Crystal  System  Method  Log10 of the backward rate constant in s⁻¹ (300 °C, per site at unit coverages)
the reaction acac* + N2H4* → Hacac* + NH2NH* on Rh(100)  Hacac: acetylacetone (enol), acac: acetylacetonate  harmonic transition-state theory on RPBE//rev-vdW-DF2  6.6